* HfCoNiSi2 (I-4m2), +1.5% uniaxial strain along [001]: PBE mean transverse strain -0.546 %
* Heusler Co₂MnSb: r²SCAN bulk modulus 181 GPa